Simulation summary

Q: What does optB88-vdW//rev-vdW-DF2 give for the dissociation of adsorbed N2O into adsorbed NO and N on CH2CHCH2-precovered Ir(111) (2.9 CH2CHCH2 per nm²) (A = 1.03 nm²) (remark: not checked against measurements)?
A: The reaction energy with each species adsorbed separately is -1.04 eV.

Task: estimate the optB88-vdW//rev-vdW-DF2 result for the dissociation of adsorbed HCOOH into adsorbed CHOH and O on CO-precovered Mo(110) (10.7 CO per nm²) (A = 1.12 nm²) (remark: not checked against measurements).
Answer: reaction energy with each species adsorbed separately -0.42 eV

Q: What does rev-vdW-DF2 give for the surface reaction HCl* + O* → OH* + Cl* on the Al/Ru-terminated RuAl(110) surface (remark: not checked against measurements)?
A: The reaction energy with each species adsorbed separately is -1.04 eV.

Q: What does rev-vdW-DF2 on r2SCAN+rVV10 geometries give for the reaction Si-C + H2 → Si-H + H-C of one molecule with one Si-C bond in a-SiCN:H (21 at.% H, Si46N32C26H28) (for one representative 1.91 Å Si–C bond, attacked Si coordinated by 2 N and 2 C, leaving C by 1 H and 3 Si, at 97°, 112° and 127° to the breaking bond) (remark: the same calculation in r2SCAN+rVV10 missed its lab check on reaction energies; the glass is a bond-switching model; this glass's gap and easiest reactions may be those of defects)?
A: The ΔrE relative to the infinitely separated molecule and glass, negative if exoergic is 1.79 eV.

Q: What does rev-vdW-DF2 on r2SCAN+rVV10 geometries give for the reaction Zr-O + HBr → Zr-Br + H-O of one molecule with one Zr-O bond in a-ZrO2 (single typical site: bond length 2.05 Å, Zr under attack with 7 O neighbors, departing O with 3 Zr neighbors and angles to the bond of 98° and 140°) (remark: the same calculation in r2SCAN+rVV10 missed its lab check on reaction energies; a learned potential made the glass; other bonds change too; the search is unsure in glasses with a metal; the molecule falls apart with no barrier; the attacked bond doesn't fully break; includes a lasting rearrangement of the glass)?
A: The ΔrE relative to the infinitely separated molecule and glass, negative if exoergic is 2.19 eV.

Task: estimate the HSE06-D3(BJ)//r2SCAN+rVV10 result for the etch step (*GeI)(*Si)2SiI → (*Si)2SiI2 + *Ge (I moving from its neighbour; once the site has reacted with 1 I2) on bare Si0.5Ge0.5(100) surface, buckled-dimer p(2×2) phase (in-plane cell area of 1.22 nm²) (remark: not checked against measurements; one random arrangement of the alloy; other bonds change too).
Answer: reaction energy (to the product, at the best site found) 2.82 eV

Q: What does HSE06-D3(BJ)//r2SCAN+rVV10 with a ωB97M-V cluster correction give for the reaction N-SiH2(NHtBu)* + H → N-SiH2* + tBuNH2 (ligand's removal by a hydrogen atom; following N-H* + SiH2(NHtBu)2 → N-SiH2(NHtBu)* + tBuNH2; the grafted Si is bonded to one NH of the surface) on β-Si3N4(0001) terminated with 6.0 NH2 and 6.0 NH groups per nm² (simulation cell of area 1.50 nm²) (remark: not checked against measurements)?
A: The reaction energy from separated reactants to separated products is 0.04 eV.

Task: estimate the HSE06-D3(BJ)//r2SCAN+rVV10 result for the reaction H* + H* → H2(g) (recombinative desorption) at two bonded surface atoms (Ga-H and As-H) on (110)-oriented GaAs with an otherwise clean surface and +3.0% in-plane biaxial strain (surface supercell of 1.44 nm²) (remark: not checked against measurements).
Answer: reaction energy with products at infinite separation 0.25 eV, ΔEr to the adsorbed product state, prior to desorption 0.14 eV and desorption energy of the gaseous product 0.11 eV

Q: What does rev-vdW-DF2 give for the reaction Hf(CH3O)(MeCp)(CH3)* → Hf(MeCp)(CH3)* + CH3O* on Hf/N-terminated HfN(100) (remark: this method puts whole depositions too far uphill)?
A: The reaction energy with each species adsorbed separately is 0.51 eV.

Task: estimate the r2SCAN+rVV10//rev-vdW-DF2 result for splitting of HCOOH* into co-products HCO* and OH* on the (100) face of rhodium (remark: not checked against measurements).
Answer: reaction energy with each species adsorbed separately -0.97 eV

Task: estimate the HSE06-D3(BJ)//r2SCAN+rVV10 result for the reaction Zr-O-H* + TiCl4 → Zr-O-TiCl3* + HCl (next cycle's ligand exchange; following O-H* + ZrCl4 → O-ZrCl3* + HCl and then O-ZrCl3* + H2O → O-ZrCl2(OH)* + HCl and then O-ZrCl2(OH)* + H2O → O-ZrCl(OH)2* + HCl and then O-ZrCl(OH)2* + H2O → O-Zr(OH)3* + HCl; the grafted Zr is bonded to one O and one OH of the surface) on hydroxylated α-cristobalite SiO2(101) (single silanols, 4.9 OH/nm²) (simulation cell of area 1.63 nm²) (remark: not checked against measurements; other bonds change too).
Answer: reaction energy from separated reactants to separated products -0.32 eV, reaction energy from isolated reactants to adsorbed products (before desorption) -0.58 eV and desorption energy of the gas-phase product 0.26 eV

Task: estimate the rev-vdW-DF2 on r2SCAN+rVV10 geometries result for the reaction Si-Si + HCl → Si-Cl + H-Si of one molecule with one Si-Si bond in amorphous hydrogenated silicon-rich nitride (SiN:H) with 13 atomic percent hydrogen (simulation cell Si52N56H16) (at one 2.43 Å bond picked for a low transition state, with the attacked Si bonded to 1 H, 2 N and 1 Si, and the leaving Si to 3 N and 1 Si at angles of 91°, 98° and 145° to the bond) (remark: the same calculation in r2SCAN+rVV10 missed its lab check on reaction energies; the glass is a bond-switching model).
Answer: ΔrE relative to the infinitely separated molecule and glass, negative if exoergic -0.08 eV

Task: estimate the optB88-vdW//rev-vdW-DF2 result for the elementary step CH2* → CH* + H* on D0₂₃-type ZrAl3(110) with Al termination (remark: not checked against measurements).
Answer: reaction energy with each species adsorbed separately 0.40 eV

Task: estimate the optB88-vdW//rev-vdW-DF2 result for the reaction SiH3Cl* → SiH2Cl* + H* on Si-terminated CoSi2(111) precovered with 2.7 Me-amd per nm² (1.49 nm² cell, Me-amd: N,N'-dimethylacetamidinate) (remark: not checked against measurements; the layer rearranges into a lower form than its reference; the layer has a lower arrangement that the search missed).
Answer: reaction energy with each species adsorbed separately -1.14 eV

Task: estimate the HSE06-D3(BJ)//r2SCAN+rVV10 result for the reaction GeH3* → GeH2* + H* (decomposition of an adsorbed fragment; the group's H moves to a surface Si atom that is two bonds from its site, and its Ge atom bonds to a surface Si atom that is bonded to its site) at two neighbouring rebonded atoms at a step's foot (Si-GeH3 and Si-H) on otherwise clean silicon (001) surface with (2×1) terraces separated by rebonded SB steps (surface supercell of 4.73 nm²) (remark: not checked against measurements; a bare dimer is flat rather than buckled in some state; a structure isn't fully relaxed; its electronic state is in doubt; the steps were kept buckled, though a level form with spins is lower in some methods).
Answer: reaction energy to the product, at the best site found -0.93 eV

Task: estimate the r2SCAN+rVV10 result for the reaction CBr4(g) → CBr3* + Br* (dissociative adsorption; CBr3 goes to the In atom and Br to the As atom) at two bonded surface atoms (bare In and bare As) on clean InAs (110) (surface supercell of 1.57 nm²) (remark: not checked against measurements; other bonds change too).
Answer: ΔE_rxn from the separated reactants to the product -0.86 eV